| formula | symmetry | functional | result |
|---|---|---|---|
| Sr2HfAlO6 | Fm-3m | DFT (r2SCAN) | density of states within about 0.2 eV of the Fermi energy 0.453 states/eV per atom; shear modulus (VRH average) 97.87 GPa; E_VRH 246.8 GPa; elastic stiffness c11 311.3 GPa; elastic stiffness c12 102.6 GPa; elastic stiffness c44 93.77 GPa |
| SiSn | Cm | DFT-LDA | density of states within about 0.2 eV of the Fermi energy 0.041 states/eV per atom |